formula & space group & theory & energy of mixing from CdZnIn4O8 and CdZnAl4O8 in the R3m structure [meV/atom] \\
\hline
ordered Cd₀.₅Zn₀.₅Al₁.₅In₀.₅O₄ & Cm, No. 8 & optPBE-vdW & 54.16 \\